Calculated properties

According to r²SCAN+rVV10, C8H20Cl4N2Pb in P21/c has an avg. Bader vol. (N) of 13.1 Å^3, an avg. Bader vol. (H) of 5.7 Å^3, an avg. Bader vol. (Pb) of 23.8 Å^3, an avg. Bader vol. (C) of 8.9 Å^3 and an avg. Bader vol. (Cl) of 34.8 Å^3. According to DFT-r2SCAN, BaAg2InGa in #44 has an avg. Bader vol. (Ba) of 27.6 Å^3, an avg. Bader vol. (Ag) of 25.0 Å^3, an avg. Bader vol. (In) of 25.7 Å^3 and an avg. Bader vol. (Ga) of 22.5 Å^3. At the DFT-r2SCAN level, BaAlF5 (barium pentafluoroaluminate) in #15 shows an avg. Bader vol. (Ba) of 24.0 Å^3, an avg. Bader vol. (Al) of 3.0 Å^3 and an avg. Bader vol. (F) of 14.2 Å^3. According to DFT-r2SCAN, TiCoRhCu in #47 has an avg. Bader vol. (Ti) of 9.1 Å^3, an avg. Bader vol. (Co) of 12.6 Å^3, an avg. Bader vol. (Rh) of 16.9 Å^3 and an avg. Bader vol. (Cu) of 12.2 Å^3. According to DFT-r2SCAN, UFe6Ga6 in #71 has an avg. Bader vol. (U) of 20.2 Å^3, an avg. Bader vol. (Fe) of 12.6 Å^3 and an avg. Bader vol. (Ga) of 15.1 Å^3. According to DFT-r2SCAN, Sm7VO4Se8 in #55 has an avg. Bader vol. (Sm) of 17.4 Å^3, an avg. Bader vol. (V) of 9.8 Å^3, an avg. Bader vol. (O) of 12.7 Å^3 and an avg. Bader vol. (Se) of 32.3 Å^3. According to DFT-r2SCAN, La2Ir3PdGa4 in P-4m2 has an avg. Bader vol. (La) of 20.8 Å^3, an avg. Bader vol. (Ir) of 24.5 Å^3, an avg. Bader vol. (Pd) of 19.3 Å^3 and an avg. Bader vol. (Ga) of 13.9 Å^3. According to DFT-r2SCAN, LiGaSi2O6 in C2/c has an avg. Bader vol. (Li) of 3.4 Å^3, an avg. Bader vol. (Ga) of 6.9 Å^3, an avg. Bader vol. (Si) of 2.7 Å^3 and an avg. Bader vol. (O) of 14.3 Å^3. At the r²SCAN+rVV10 level, La5S7 in #12 shows an avg. Bader vol. (La) of 21.6 Å^3 and an avg. Bader vol. (S) of 30.4 Å^3. At the r²SCAN+rVV10 level, Rb3NbPoSe3 in #160 shows an avg. Bader vol. (Rb) of 30.2 Å^3, an avg. Bader vol. (Nb) of 16.9 Å^3, an avg. Bader vol. (Po) of 55.2 Å^3 and an avg. Bader vol. (Se) of 45.0 Å^3. At the DFT-r2SCAN level, HfTiC in #12 shows an avg. Bader vol. (Hf) of 18.1 Å^3, an avg. Bader vol. (Ti) of 12.5 Å^3 and an avg. Bader vol. (C) of 14.3 Å^3. At the DFT-r2SCAN level, YCu4Au8 in #139 shows an avg. Bader vol. (Y) of 14.9 Å^3, an avg. Bader vol. (Cu) of 11.2 Å^3 and an avg. Bader vol. (Au) of 19.6 Å^3. At the DFT-r2SCAN level, Ba2AgO3 in #71 shows an avg. Bader vol. (Ag) of 17.8 Å^3, an avg. Bader vol. (Ba) of 23.7 Å^3 and an avg. Bader vol. (O) of 14.6 Å^3. According to DFT-r2SCAN, Nb2RhZn in P4/mmm has an avg. Bader vol. (Nb) of 14.8 Å^3, an avg. Bader vol. (Rh) of 19.1 Å^3 and an avg. Bader vol. (Zn) of 13.9 Å^3. According to DFT-r2SCAN, K2NbO2F3 in #62 has an avg. Bader vol. (K) of 19.4 Å^3, an avg. Bader vol. (Nb) of 9.1 Å^3, an avg. Bader vol. (O) of 16.9 Å^3 and an avg. Bader vol. (F) of 15.6 Å^3. At the DFT-r2SCAN level, Cs2Pd3ScF12 in #166 shows an avg. Bader vol. (Cs) of 40.5 Å^3, an avg. Bader vol. (Pd) of 13.9 Å^3, an avg. Bader vol. (Sc) of 8.0 Å^3 and an avg. Bader vol. (F) of 15.4 Å^3. At the r²SCAN+U+rVV10 level, Cu(OH)F (copper hydroxyfluoride) in #14 shows an avg. Bader vol. (Cu) of 9.4 Å^3, an avg. Bader vol. (O) of 13.3 Å^3, an avg. Bader vol. (H) of 1.5 Å^3 and an avg. Bader vol. (F) of 14.3 Å^3. According to DFT-r2SCAN, Mo2Pd3Pt in Pmm2 has an avg. Bader vol. (Mo) of 13.4 Å^3, an avg. Bader vol. (Pd) of 15.1 Å^3 and an avg. Bader vol. (Pt) of 17.1 Å^3. At the DFT-r2SCAN level, Mg3NiPt2 in Cmmm shows an avg. Bader vol. (Mg) of 5.2 Å^3, an avg. Bader vol. (Ni) of 19.6 Å^3 and an avg. Bader vol. (Pt) of 27.2 Å^3. At the DFT-r2SCAN level, HfZr6Ti2 in #191 shows an avg. Bader vol. (Hf) of 21.0 Å^3, an avg. Bader vol. (Zr) of 23.4 Å^3 and an avg. Bader vol. (Ti) of 15.6 Å^3. According to DFT-r2SCAN, Ti3TaGe2C2 in P3m1 has an avg. Bader vol. (Ti) of 9.3 Å^3, an avg. Bader vol. (Ta) of 13.1 Å^3, an avg. Bader vol. (Ge) of 20.8 Å^3 and an avg. Bader vol. (C) of 12.6 Å^3. At the DFT-r2SCAN level, Ba2SrTi2O7 in #139 shows an avg. Bader vol. (Ba) of 22.8 Å^3, an avg. Bader vol. (Sr) of 15.7 Å^3, an avg. Bader vol. (Ti) of 6.8 Å^3 and an avg. Bader vol. (O) of 13.1 Å^3. At the r²SCAN+rVV10 level, Tl8SnO6 in #148 shows an avg. Bader vol. (Tl) of 27.0 Å^3, an avg. Bader vol. (Sn) of 10.3 Å^3 and an avg. Bader vol. (O) of 13.4 Å^3. According to r²SCAN+rVV10, Ti2TaSe6 in #162 has an avg. Bader vol. (Ti) of 9.6 Å^3, an avg. Bader vol. (Ta) of 13.2 Å^3 and an avg. Bader vol. (Se) of 27.8 Å^3.